First-principles data

* orthorhombic O₉P₃Sb (C222₁): r²SCAN (remark: elastically unstable) stiffness coefficient c44 8.1 GPa, stiffness coefficient c55 -3.4 GPa, stiffness coefficient c66 -4.9 GPa